First-principles data

Ga4N2PSb (space group Cm, no. 8) by rev-vdW-DF2 → formation energy 0.1 eV/atom
PbSnSTe (space group R3m, no. 160) by TM (remark: doubtful: it includes the strain energy of another functional's geometry) → formation energy -0.4 eV/atom
RbNa2TcO4 (space group I-4, no. 82) by hybrid DFT (HSE06) (remark: doubtful: two programs disagree under PBEsol) → formation energy -1.6 eV/atom
ordered HfTaTe0.25Se0.75 (space group I4mm, no. 107) by r2SCAN+rVV10+SOC → formation energy -0.8 eV/atom
Ga7Sb3As4 (space group R3m, no. 160) by r2SCAN+SOC (remark: doubtful: it includes the strain energy of another functional's geometry) → formation energy -0.3 eV/atom
Zr5Ni2Pd (space group P-4m2, no. 115) by GAM → formation energy -0.1 eV/atom
Rb2TlPO4 (space group Imm2, no. 44) by hybrid DFT (HSE06) → formation energy -2.0 eV/atom
CdZr2Mo (space group P4/mmm) by LAK → formation energy -0.1 eV/atom
MgHfCo2 (space group Fm-3m, no. 225) by PET-OMat-S (machine-learned potential) → formation energy -0.2 eV/atom
V4CoNi3Si4 (space group Pmm2, no. 25) by BEEF-vdW (remark: doubtful: it includes the strain energy of another functional's geometry) → formation energy -0.2 eV/atom
MgPb4SSe4 (space group I4/m) by DFT (PBEsol) → formation energy -0.7 eV/atom
NiSi2P3 (space group Cm, no. 8), Cm order by DFT (LDA) (remark: doubtful: it includes the strain energy of another functional's geometry) → formation energy -0.3 eV/atom
Pt6In2SnSb (space group P-6m2, no. 187) by DFT (r2SCAN) → formation energy -0.4 eV/atom
Lu3Pb7 (space group Cmmm, no. 65) by hybrid DFT (HSE06) → formation energy -0.3 eV/atom
MoFeIr2 (space group Pmmm, no. 47) by DFT (r2SCAN) (remark: not the ground state) → formation energy -0.2 eV/atom
Rh3In4 (space group R-3m, no. 166) by DFT (r2SCAN) → formation energy -0.5 eV/atom